Computed values

formula & space group & functional & frequency of the lowest Γ-point optical mode (negative values denote imaginary frequencies) [1/cm] \\
\hline
AgSnBi & I4mm & PET-OMAD-S (machine-learned potential) & 23.19 \\
CaCuBi & Pnma & DFT (PBEsol) & 41.59 \\
Au$_2$GeSb & No. 59 & PET-MAD-S 1.6 (machine-learned potential) & 29.35 \\
ordered Bi$_2$Se$_{0.5}$Te$_{2.5}$ & No. 12 & DFT (PBEsol) & -49.13 \\
W2TiSiC4 & P3m1 & DFT (PBEsol) & 62.85 \\
Sr2Au3Ag & Cm & DFT (PBEsol) & 50.78 \\
Li$_2$AgAsS$_4$ & No. 121 & DFT (PBEsol) & 48.80 \\
KAcSeTe & No. 160 & DFT (PBEsol) & 80.60 \\
PtTa$_2$S$_4$Se$_2$ & No. 12 & rVV10 & 53.93 \\
LiCdPSe$_4$ & No. 82 & DFT (PBEsol) & 34.42 \\
Zr$_6$CO$_2$ & No. 162 & SevenNet-0 (machine-learned potential) & 42.40 \\
HfTi$_2$Ge$_2$ & No. 127 & DFT (PBEsol) & 82.84 \\
PdNi & No. 12 & DFT (PBEsol) & 106.5 \\
FeAl$_6$Ge$_2$ & No. 189 & PET-OMat-S (machine-learned potential) & 68.40 \\
PdCu$_4$ & No. 12 & MEAM (force field) & 153.9 \\
La$_6$InSn$_2$ & No. 189 & PET-OMat-S (machine-learned potential) & 31.89 \\